Simulation summary

## a-InGaZnO$_{4}$ (cooling rate 270 K/ps), Ga atom (bonded to 4 O; 2.55 Å from the defect) at interstitial H (charge -1; as a hydroxyl; nearest metals Zn at 2.4 Å, Ga at 2.4 Å, Ga at 2.5 Å, In at 2.7 Å and Zn at 2.7 Å)
HSE06 on r²SCAN geometries results
remark: such values missed their lab check; a learned potential made the glass; the structure isn't a minimum in HSE06; it may ionize in a larger cell; metals trap two of the electrons, and in HSE06 such forms are almost never as stable as charge +1
quadrupole coupling C_Q of ⁷¹Ga: 17.4 MHz